Calculated properties

| Crystal | System | Method | Remark | Result |
|---|---|---|---|---|
| unsupported 8-cation-layer (011) slab cleaved from ferroelectric o-ZrO2 (Pca21) | polar c axis, coverage of 1 H2O per 38 Å² on each face | r²SCAN+rVV10 | not checked against measurements; it may have no barrier to the lower form; only metastable | layer-averaged bond length for cation layer 1 (layer 1 at the positive polar face) 2.100 Å; layer-averaged bond length for cation layer 2 (layer 1 at the positive polar face) 2.157 Å; layer-averaged bond length for cation layer 3 (layer 1 at the positive polar face) 2.125 Å; layer-averaged bond length for cation layer 4 (layer 1 at the positive polar face) 2.133 Å; layer-averaged bond length for cation layer 5 (layer 1 at the positive polar face) 2.127 Å; layer-averaged bond length for cation layer 6 (layer 1 at the positive polar face) 2.135 Å |
| unsupported 8-cation-layer (101) slab cleaved from ferroelectric o-HfO2 (Pca21) | polar axis c, with 1 × (O²⁻ added on the positive face and O²⁻ taken off on the negative face) per 36 Å² cell | r²SCAN+rVV10 | not checked against measurements | layer-averaged bond length for cation layer 1 (layer 1 at the positive polar face) 2.008 Å; layer-averaged bond length for cation layer 2 (layer 1 at the positive polar face) 2.126 Å; layer-averaged bond length for cation layer 3 (layer 1 at the positive polar face) 2.166 Å; layer-averaged bond length for cation layer 4 (layer 1 at the positive polar face) 2.167 Å; layer-averaged bond length for cation layer 5 (layer 1 at the positive polar face) 2.143 Å; layer-averaged bond length for cation layer 6 (layer 1 at the positive polar face) 2.128 Å |
| isolated slab with 8 metal-atom layers built from bulk P21/c Hf0.5Zr0.5O2 in the (-101) orientation | ordering: alternating Hf/Zr planes, biaxial strain: -3%, adsorbates: none | r²SCAN+rVV10 | not checked against measurements | mean nearest-neighbor cation–anion distance in cation layer 1 from the surface (two-face average) 2.076 Å; mean nearest-neighbor cation–anion distance in cation layer 2 from the surface (two-face average) 2.123 Å; mean nearest-neighbor cation–anion distance in cation layer 3 from the surface (two-face average) 2.122 Å; mean nearest-neighbor cation–anion distance in cation layer 4 from the surface (two-face average) 2.119 Å |